First-principles data

| formula | space group | system | theory | remark | result |
|---|---|---|---|---|---|
| Pb₃CdSe₄ | R3̄m | point defect In_Pb (site 1 of 2), 1/12 substitution | PET-OMat-S (machine-learned potential) | - | energy of substitution 0.36 eV |
| ordered Ga₀.₅Al₀.₅As₀.₅Sb₀.₅ (112̄0) surface | P3m1 | 8.3 Å slab | HSE06 | - | IP 5.39 eV |
| epsilon-dititanium nitride (100) surface | P4₂/mnm | 9.9 Å slab | PBEsol | doubtful: it includes the strain energy of another functional's geometry | surface energy γ 3.32 J m-2 |
| Sr₂Pd₄BiAsP₂ | Amm2 | - | SevenNet-0 (machine-learned potential) | - | Hill-averaged shear modulus GH 15.95 GPa; Hill Young's modulus EH 44.81 GPa; max. Γ phonon freq. (computed cell) 263.4 cm-1; VRH Poisson's ratio 0.404; longitudinal sound velocity vl (polycrystalline) 3.648 km s⁻¹; polycrystalline transverse sound velocity 1.463 km s⁻¹ |
| HfZr₂CN₂ | P3̄m1 | - | LDA | - | average DOS within approximately ±0.2 eV of the Fermi level 0.285 states/eV per atom |
| Mg₃Zn₃Te₂Se₄ | Cm | - | PET-OMat-S+D3(BJ) (machine-learned potential) | - | Hill-averaged shear modulus GH 17.53 GPa; Hill Young's modulus EH 47.06 GPa; max. Γ phonon freq. (computed cell) 313.5 cm-1; mixing enthalpy with respect to P3m1 MgZnTe₂ and P3m1 MgZnSe₂ 5.880 meV/atom; VRH Poisson's ratio 0.342; longitudinal sound velocity vl (polycrystalline) 4.060 km s⁻¹ |
| ordered Cd₀.₅Hg₀.₅Te | P3m1 | - | MACE-MPA-0 (machine-learned potential) | - | formation energy from the elements -0.34 eV/atom |
| TiPtSi₂ (100) surface | Pmn2₁ | 4.0 Å slab | PET-MAD-S 1.6 (machine-learned potential) | - | surface energy γ 1.29 J m-2 |